Simulation summary

Within HSE06, Be on Ga's site next to a vacancy of N in wurtzite GaN (space group P63mc) (charge +1, spin 1/2, about C3v symmetry, nucleus: Ga with 4 N at 1.94 to 1.97 Å, 5.26 Å from the atom with the most spin, mean of 3 alike) (remark: this charge is never the stable one) is found to have a CQ(⁶⁹Ga) of 4.78 MHz, an EFG asymmetry (Vxx − Vyy)/Vzz of 0.28, a spin density integrated over the atom's Voronoi cell of 0.002 electrons, a s-projected spin magnetization within the atom's PAW sphere of 0.001 electrons and a p-orbital spin population in the atom's PAW sphere of 0.001 electrons.